Calculated properties

1. orthorhombic Li3Mg2CdBi3 in Imm2, No. 44: Meep, on r2SCAN+rVV10 with the gap of HSE06 wire-grid polarisation extinction ratio for 365 nm light 47.9 dB, optical transmission through the wire-grid polarizer (WGP) at 365 nm 57 %
2. NbPtGa in F-43m: Meep, on r2SCAN with the gap of HSE06 wire-grid polarisation extinction ratio for 365 nm light 32.8 dB, optical transmission through the wire-grid polarizer (WGP) at 365 nm 72 %
3. fluorite-type PtGa2: Meep, on r2SCAN wire-grid polarisation extinction ratio for 365 nm light 25.7 dB, optical transmission through the wire-grid polarizer (WGP) at 365 nm 65 %
4. rhombohedral NdCuO3 in R-3c, No. 167: Meep, on r2SCAN+U with the gap of HSE06 wire-grid polarisation extinction ratio for 365 nm light 21.8 dB, optical transmission through the wire-grid polarizer (WGP) at 365 nm 64 %
5. tetragonal Ta5Re4Ni in P4/m, No. 83, gap: HSE06, wavelength: 365, period: 100, width: 30, height: 150: Meep, on r2SCAN wire-grid polarisation extinction ratio for 365 nm light 44.4 dB, optical transmission through the wire-grid polarizer (WGP) at 365 nm 62 %
6. trigonal Rh2WO6 in P321, No. 150: Meep, on r2SCAN+U with the gap of HSE06 wire-grid polarisation extinction ratio for 365 nm light 22.4 dB, optical transmission through the wire-grid polarizer (WGP) at 365 nm 69 %
7. rhombohedral Tm6BiO12 in R-3, No. 148: Meep, on r2SCAN wire-grid polarisation extinction ratio for 365 nm light 2.8 dB, optical transmission through the wire-grid polarizer (WGP) at 365 nm 87 %
8. rhombohedral MoRe2N2 in R-3m, No. 166: Meep, on r2SCAN wire-grid polarisation extinction ratio for 365 nm light 37.3 dB, optical transmission through the wire-grid polarizer (WGP) at 365 nm 63 %
9. orthorhombic LiMgBi in Cmmm, No. 65, gap: own, wavelength: 365, period: 100, width: 30, height: 150: Meep, on r2SCAN wire-grid polarisation extinction ratio for 365 nm light 29.4 dB, optical transmission through the wire-grid polarizer (WGP) at 365 nm 65 %
10. Ru2ZrSi in Fm-3m: Meep, on r2SCAN with the gap of HSE06 wire-grid polarisation extinction ratio for 365 nm light 38.6 dB, optical transmission through the wire-grid polarizer (WGP) at 365 nm 58 %
11. orthorhombic InGa2AlBi2Sb2 in Pmm2, No. 25: Meep, on r2SCAN wire-grid polarisation extinction ratio for 365 nm light 60.8 dB, optical transmission through the wire-grid polarizer (WGP) at 365 nm 58 %
12. cubic IrSbTe in P2_13, No. 198, gap: HSE06, wavelength: 365, period: 100, width: 30, height: 150: Meep, on r2SCAN with the gap of HSE06 wire-grid polarisation extinction ratio for 365 nm light 52.4 dB, optical transmission through the wire-grid polarizer (WGP) at 365 nm 54 %